Computed values

binary-encounter-Bethe (BEB) theory on Hartree-Fock orbitals with an ωB97M-V threshold run on gaseous SiHF2Cl, name: chlorodifluorosilane (remark: not checked against measurements) finished: total electron-impact ionization cross section at 200 eV = 6.06 Å², total electron-impact ionization cross section at 500 eV = 3.76 Å², total electron-impact ionization cross section at 1000 eV = 2.34 Å²